Computed values

gas-phase Cl-loss channel [SiCl3(NCO)]⁺ → [SiCl2(NCO)]⁺ + Cl by ωB97M-V//ωB97X-D3(BJ) (remark: not checked against measurements) -> dissociation energy at 0 K 1.20 eV
saturated AlN(10-10) with one Al–NH2 bond per topmost Al and one N–H bond per topmost N, band of the scissor of NH2 bonded to Al (mixed with the scissor of NH2 bonded to Al and Mo; 5 modes per cell) at the reacting site after the step N-H* + MoO2Cl2 → N-MoO2Cl* + HCl, 0.9 nm² per periodic cell by PBEsol (remark: the product may have lower forms) -> intensity-weighted harmonic frequency ΣI_iω_i/ΣI_i 1503 1/cm